Computed values

With WC, we obtain for tetragonal Fe3 Pt1 in P4/mmm (in the unit cell of MnFe3) a magnetic moment of 1.62 μ_B/atom. In the lab, unstrained Fe3 Pt1 (Cu3Au (L1_2) type, ordered, Pm-3m) shows a saturation moment per atom of 2.2 μB (extrapolated to 0 K, magnetization). Calculations on SrAl2HfO6 in P4/mmm (at 5 GPa) with PET-OMAD-S (machine-learned potential) yield an atomic volume of 9.7 Å³/atom. Calculations on tetragonal In1 N4 Sc2 Y1 in P4mm (biaxial ε_∥ = -2.25%, (001) plane) with r²SCAN yield an atomic volume of 12.4 Å³/atom. Calculations on cubic Ag1 W1 in Pm-3m (P = 2 GPa) with PBE yield a D(E) averaged from about 0.2 eV below to about 0.2 eV above E_F of 1.262 states/eV per atom and an average band velocity magnitude at E_F of 3.756 10⁵ m/s.